Formula  System  Functional  Remark  Result
amorphous SiO2 with 4.1 OH per nm²  reaction O-H* + Hf(MeCp)2Me(OMe) → O-Hf(MeCp)2(OMe)* + CH4 (Hf(MeCp)2Me(OMe) = methoxo(methyl)bis(methylcyclopentadienyl)hafnium) at a full inhibitor layer of trimethoxy(propyl)silane (bound by Si(nPr)(OMe)3 + H* → SiC5H13O2* + CH4O; 2.8 per nm²), 1.45 nm² cell, gas at 10 Pa  transition-state theory on ωB97M-V//r²SCAN+rVV10  not checked against measurements; a structure isn't fully relaxed; from a constrained structure, not a true saddle; one patch of a glass that a learned potential made; the final products' energy is unknown; the slab has a lower form; with estimated vibrations  log₁₀ of the net reaction rate per surface site (s⁻¹) at 150 °C, side reactions ignored -40.6; log₁₀ of the net reaction rate per surface site (s⁻¹) at 250 °C, side reactions ignored -33.6; log₁₀ of the net reaction rate per surface site (s⁻¹) at 350 °C, side reactions ignored -28.8
amorphous Si3N4 with 4.3 NH2 and 4.3 NH per nm²  reaction [CHO2]* + HfCl4 → Cl* + [CHO2]HfCl3 at a full inhibitor layer of HCOOH (bound by HCOOH + NH2* → CHO2* + NH3; 4.3 per nm²), less one molecule per cell,, 1.16 nm² cell, gas at 10 Pa  transition-state theory on r²SCAN+rVV10  not checked against measurements; an unconfirmed saddle; its edge-sharing tetrahedra may be unusually reactive; one patch of a glass that a learned potential made; the slab has a lower form; with estimated vibrations  log₁₀ of the net reaction rate per surface site (s⁻¹) at 150 °C, side reactions ignored -3.9; log₁₀ of the net reaction rate per surface site (s⁻¹) at 250 °C, side reactions ignored -0.3; log₁₀ of the net reaction rate per surface site (s⁻¹) at 350 °C, side reactions ignored 1.1
bare W(110) surface  reaction [S]* + TaCl5 → Cl* + [S]TaCl4* at a full inhibitor layer of butanethiol (bound by BuSH → C4H9* + S* + ½ H2; 2.7 per nm²), 1.48 nm² surface unit cell, gas-phase pressure of 10 Pa  transition-state theory on rev-vdW-DF2//r²SCAN+rVV10  not checked against measurements; an unconfirmed saddle; the product can fall back, so it assumes a further step that takes 1 s; the separated products may be too high; with estimated vibrations  log₁₀ of the net reaction rate per surface site (s⁻¹) at 250 °C, side reactions ignored -11.5; log₁₀ of the net reaction rate per surface site (s⁻¹) at 400 °C, side reactions ignored -12.1; log₁₀ of the net reaction rate per surface site (s⁻¹) at 550 °C, side reactions ignored -12.4